Simulation summary

formula & symmetry & case & method & remark & result \\
\hline
cubic LiZnP & #216 & +1% [001] uniaxial strain, lateral dimensions fixed & LDA & - & energy relative to the unstrained cell 0.642 meV/atom; uniaxial stress, positive in tension 1.403 GPa \\
hexagonal BaLa$_3$As$_3$S & #187 & - & MACE-MPA-0 (machine-learned potential) & - & volume 34 Å³ per atom \\
CrGaS$_2$Cl$_2$ & - & atomically thin sheet & r²SCAN & doubtful & electron affinity 5.8 eV \\
SnSb2Te4 & - & sheet, +3% biaxial strain in its plane & PBE & doubtful: the k-points may have missed a band edge, or a crossing of bands & ionization potential 5.1 eV \\
tetragonal LiFe$_2$ZnAs$_2$ & #99 & - & PBE & - & density of states within about 0.2 eV of the Fermi level 0.543 states/eV per atom; shear modulus (Hill average) 51.20 GPa; Young's modulus (Hill average) 130.5 GPa; elastic constant C11 179.7 GPa; elastic constant C12 52.20 GPa; elastic constant C13 56.24 GPa \\
monoclinic Nb$_2$Mo$_2$Se$_7$Te & #6 & - & PBE+D3(BJ) & - & density of states within about 0.4 eV of the Fermi level 0.398 states/eV per atom \\
rhombohedral BiFeO$_3$ & #161 & biaxially strained by +3.6% in the (0001) plane & PBEsol & doubtful & energy relative to the unstrained cell 27.72 meV/atom \\
trigonal CuAgInSn & #156 & - & LDA & - & density of states within about 0.2 eV of the Fermi level 0.370 states/eV per atom; mean Fermi velocity 9.875 10⁵ m/s \\